DFT results

Within r²SCAN, Li2TcO3 (R-3c) is found to have a theoretical density of 5.11 g/cm³ and an energy of cohesion of 4.94 eV/atom.
UMgPt$_2$ (Fm-3m) (non-spin-polarized) was studied in r²SCAN, where its formation energy from the elements equals -0.7 eV/atom.
Rb$_2$Al$_2$Se$_3$S (Cm) was studied in r²SCAN+rVV10, where its net spin moment equals 0.0 Bohr magnetons per atom.
U5Co9B4 (P6/mmm) was studied in r²SCAN, where its volume per atom equals 13 Å^3/atom.